Simulation summary

| formula | space group | case | method | remark | result |
|---|---|---|---|---|---|
| amorphous SiO₂ surface with Si-CH₃ species at an areal density of 4.1 nm⁻² | - | Hf atom (in a molecule with no bond to the surface; bonded to 4 N) of intact adsorbed Hf(NEtMe)4, coverage 0.69 per nm² | r2SCAN+rVV10 | one small patch, and a learned potential made the glass | minimum Hf–N bond length 2.03 angstrom; largest bond length d(Hf–N) 2.05 angstrom; height relative to the topmost heavy atom of the surface before adsorption 1.9 angstrom |
| cubic Al1 Ru1 | Pm-3m | free-standing 1.9 nm thick (110) film, 9 atomic layers, with 7.9 H atoms/nm² adsorbed in an ordered layer on the top face | PBEsol on rescaled r2SCAN geometries | this method missed its lab check on elements' work functions | average work function of the top and bottom surfaces 4.91 eV |
| Sb_4 cluster on monolayer WSe₂ | - | unreacted with the surface | r2SCAN+rVV10 in VASP | this method missed its lab check | energy of the heaped or upright form less the flat-lying form -1.63 eV |
| amorphous In-Zn-O with In:Zn = 1:1 | - | In atom (neighbours O at 2.09, 2.11, 2.11, 2.19 and 2.19 Å; nearest metal Zn at 3.00 Å; 2.99 Å from the defect) at interstitial H (charge 0; as H on metal; nearest metals Zn at 1.7 Å, Zn at 1.8 Å, In at 3.0 Å, In at 3.1 Å and Zn at 3.2 Å) | LAK on r2SCAN geometries | a learned potential made the glass; the structure isn't a minimum in HSE06; the isotropic part lacks core polarization; this form is never the stable one in HSE06 | a_iso(¹¹⁵In) -51.6 MHz; principal hyperfine parameter A_ii of ¹¹⁵In (smallest in magnitude) -50.0 MHz; principal hyperfine parameter A_ii of ¹¹⁵In (second largest in magnitude) -51.2 MHz; largest-magnitude principal value of the ¹¹⁵In hyperfine tensor -53.5 MHz |